Simulation summary

crystal & space group & case & functional & result \\
\hline
PtFeP2 & P21/m & - & DFT-PBEsol & enthalpy of formation -0.53 eV atom⁻¹ \\
wolframite-type indium vanadate & P2/c & +2.4% biaxial strain parallel to (001) & DFT-HSE06 & calculated bandgap 3.01 eV \\
Fr4K2ICl5 & P-3m1 & - & DFT-PBEsol & cell volume per atom 41.1 A^3/atom \\
CrRu2Ir6 & C2/m & -0.8% biaxial strain parallel to (001) & r2SCAN-L & calculated bandgap 0.00 eV \\